NiPtFe4, (110) thin film, thickness ≈ 8 Å, indices referred to the ordered cell, Co substituted for the outermost Fe / HSEsol / DOS within ~0.2 eV of EF: 0.293 states/eV per atom / spin polarization near the Fermi level: -39.57 % / maximum atom-resolved spin moment: 3.297 μ_B
BaAu8Cu4 in C2/m, neutral Au-on-Cu antisite, 26-atom cell / DFT (r2SCAN) (remark: doubtful) / DOS within ~0.4 eV of EF: 0.241 states/eV per atom
KTe(11-20) surface in No. 194, film thickness 8.3 Å / DFT-PBEsol / ionization potential (IP): 3.83 eV
LaTaO4 in Cmc21 / r2SCAN+rVV10 / calculated largest Eg near the Fermi energy: 3.989 eV / calculated gap between the highest occupied and lowest unoccupied levels: 3.989 eV
FeNbB4 in No. 191, Ni_Fe center, site fraction 1/4 / DFT (LDA) / DOS within ~0.4 eV of EF: 0.341 states/eV per atom
monoclinic EuI2(010) surface, film thickness 8.1 Å / DFT (r2SCAN) / maximum atom-resolved spin moment: 6.630 μ_B
CsHF in No. 12 / hybrid DFT (HSE06) / calculated largest Eg near the Fermi energy: 7.339 eV / calculated gap between the highest occupied and lowest unoccupied levels: 7.339 eV
HgCd2Se2Te in No. 44 / hybrid DFT (HSE06) / lattice parameter a: 4.456 Å / length of lattice vector b: 4.463 Å / c lattice constant: 18.77 Å / calculated density: 6.324 g/cm3 / mean nearest-neighbour (NN) spacing: 2.701 Å / shortest interatomic distance: 2.672 Å
Sb6S2Se2Te5 in No. 2, neutral Se_Sb center (next to 1 S), 30-atom simulation cell, with respect to the elemental phases / DFT (LDA) (remark: doubtful: it includes the strain energy of another functional's geometry) / defect formation energy: 1.27 eV
Zn8Cr in No. 139 / DFT (r2SCAN) / calculated density: 7.487 g/cm3 / mean nearest-neighbour (NN) spacing: 2.689 Å / lattice parameter a: 8.117 Å / c lattice constant: 3.872 Å / average distance d_avg from Zn to the 12 nearest atoms: 2.715 Å
CdCu2SiSe4 in No. 121 / hybrid DFT (HSE06) / calculated largest Eg near the Fermi energy: 1.526 eV / calculated gap between the highest occupied and lowest unoccupied levels: 1.526 eV
VCo(110) surface in No. 221, film thickness 12.1 Å / DFT-PBEsol / magnetization M: 0.65 μ_B/atom
In3Te4 in No. 166, Al_In center (site 1 of 2), site fraction 1/12 / vdW-DF-C09 (remark: doubtful) / DOS within ~0.4 eV of EF: 0.262 states/eV per atom
CuAgLa2(010) surface in No. 31, film thickness 22.4 Å / DFT-PBEsol / DOS within ~0.2 eV of EF: 0.905 states/eV per atom
AuNiPd2(11-20) surface in No. 166, film thickness 8.3 Å / DFT-PBEsol / DOS within ~0.2 eV of EF: 1.410 states/eV per atom / spin polarization near the Fermi level: -65.77 % / maximum atom-resolved spin moment: 0.966 μ_B
In2Zn2O5(11-20) surface in No. 160, film thickness 3.4 Å / r2SCAN+D3(BJ)-ATM / specific surface energy: 1.00 J/m2